First-principles data

Calculations on Ge10PbSn5 in P3m1 ((0001) plane strained biaxially by +2%, remaining dimensions unchanged) with DFT-PBEsol (remark: doubtful) yield an energy difference ΔE with respect to the unstrained lattice of 8.050 meV per atom. Calculations on Ti2SiPTe2 in P-4m2 with rVV10 yield a volume per atom of 20.9 A^3/atom. With DFT-PBEsol, we obtain for F4Nb3O8Ta in Pmm2 a formation enthalpy of -2.91 eV per atom. With HISS, we obtain for Co6Fe2Pd in C2/m a calculated band gap Eg of 0.00 eV. Calculations on CsLuS2 in R-3m with Hartree-Fock yield a volume per atom of 31.1 A^3/atom. Calculations on AgHfMgY in P4mm with DFT (r2SCAN) yield a R(589 nm) of 59.65 %, a refractive index n (λ = 589 nm) of 2.645, an optical extinction coefficient at a wavelength of 589 nm of 3.597, a refractive index n (λ = 193 nm) of 1.115 and an optical extinction coefficient at a wavelength of 193 nm of 1.663. Calculations on CsH3Sr in Pm-3m (cell parameters taken from CsCaH3) with DFT (r2SCAN) yield a hole effective mass mh* harmonically averaged over directions of 0.673 m_e. With DFT (r2SCAN), we obtain for CaIn4Nb2 in I4/mmm a c33 of 173.7 GPa, a c44 of 55.72 GPa, a νH of 0.261, a longitudinal acoustic velocity (polycrystalline average) of 4.714 km s⁻¹, a polycrystalline transverse sound velocity of 2.681 km s⁻¹ and a Debye temperature from elastic constants of 315.3 K.